Calculated properties

We ran r2SCAN meta-GGA on oxygen-site carbon (C_O) in cassiterite (stannic oxide) (-1 charge state, C_2v configuration) and found that its mean separation of the defect's carbon atom from 3 neighbouring tin atoms is 2.072 angstrom and its net μ_spin is 1 μB.